Computed values

HSE run on an O vacancy with added N near the interface of amorphous HfO2 on amorphous InGaZn4O7, 1.0 Å into the amorphous HfO2 from interface 1 (remark: one site in one model; shallow levels aren't counted; a nearby site is lower; a lower state of another sort isn't counted; includes a wider rearrangement of the stack) finished: preferred charge state for a Fermi level at the valence band top of amorphous InGaZn4O7 = 3 e, stable charge q with the Fermi energy at the amorphous InGaZn4O7 conduction-band edge = -1 e
r²SCAN run on an O vacancy near the interface of amorphous Al2O3 on amorphous InGaZn4O7, 2.2 Å into the amorphous InGaZn4O7 from interface 1 (remark: one site in one model; shallow levels aren't counted; a lower structure may be missing) finished: preferred charge state for a Fermi level at the valence band top of amorphous InGaZn4O7 = 2 e, stable charge q with the Fermi energy at the amorphous InGaZn4O7 conduction-band edge = 0.00 e